[r2SCAN with HSE06 band edges] GeIrSe in P21, F on Se's site, site 2a at 0.34 0.26 0.94: emission width at 300 K (electron capture at charge 0) = 0.31 eV
[r2SCAN with HSE06 band edges] As4BeSi2Zn in I-4, tetragonal, missing Zn atom (remark: further charges may be stable): emission width at 300 K (electron capture at charge +2) = 0.25 eV
[r2SCAN with HSE06 band edges] Na3SbO3 in I-43m, Cl on O's site: emission width at 300 K (electron capture at charge +1) = 0.53 eV
[r2SCAN with HSE06 band edges] FO5SeSrV in Pbca, orthorhombic, missing Sr atom: emission width at 300 K (electron capture at charge -1) = 0.63 eV
[r2SCAN with HSE06 band edges] ordered Ba0.25Sr0.75O in Cmmm, orthorhombic, native O interstitial (remark: further charges may be stable): emission width at 300 K (hole capture at charge -2) = 0.64 eV
[r2SCAN with HSE06 band edges] strontium gallium tantalate in I4/m, tetragonal, Cr dopant on a Ta site: emission width at 300 K (electron capture at charge -1) = 0.68 eV
[r2SCAN with HSE06 band edges] ZnBe3Se4 in P-43m, Be vacancy: emission width at 300 K (electron capture at charge -1) = 0.33 eV
[r2SCAN with HSE06 band edges] O5TaV in P21/c, monoclinic, N dopant on an O site, site 4e at 0.2 0.25 0.37: emission width at 300 K (electron capture at charge 0) = 0.70 eV